{"compound": "NbC", "space_group": "P-62m", "method": "r2SCAN", "lattice constant a [Å]": 5.310, "lattice constant c [Å]": 3.001, "density [g/cm³]": 7.133, "mean distance to the nearest neighbour [Å]": 2.164, "mean distance from Nb to its 3 nearest neighbours [Å]": 2.184, "experiment": "NbC (face-centred cubic, Fm-3m): density = 7.85 g/cm³ (theoretical density)"}
{"compound": "Ag2BeBrI3", "space_group": "Cm, no. 8", "method": "LDA", "theoretical smallest direct gap [eV]": 2.206}